| compound | space group | functional | result |
|---|---|---|---|
| Se1 Te1 Zn2 | P-4m2, #115 | DFT (PBEsol) | density 5.588 g/cm³; mean distance to the nearest neighbour 2.505 Å; mean distance from Te to its 4 nearest neighbours 2.598 Å; mean distance from Se to its 4 nearest neighbours 2.474 Å |
| Al1 Ga9 In2 S9 Se3 | P31m, #157 | PBE+D3(BJ) | density 4.193 g/cm³; mean distance to the nearest neighbour 2.391 Å; lattice constant a 6.383 Å; lattice constant c 15.82 Å; mean distance from In to its 4 nearest neighbours 2.540 Å; mean distance from Al to its 4 nearest neighbours 2.344 Å |
| Ge1 Hf1 N8 Si4 | Pm, #6 | DFT (PBEsol) | density 4.810 g/cm³; mean distance to the nearest neighbour 1.762 Å; lattice constant a 7.852 Å; lattice constant b 3.009 Å; lattice constant c 7.871 Å; β of the conventional cell 118.0 ° |
| ZrSnSi2O8 | P1 | DFT (PBE) | density 2.852 g/cm³; mean distance to the nearest neighbour 1.740 Å; lattice constant a 5.202 Å; lattice constant b 5.630 Å; lattice constant c 7.835 Å; mean distance from Sn to its 4 nearest neighbours 1.961 Å |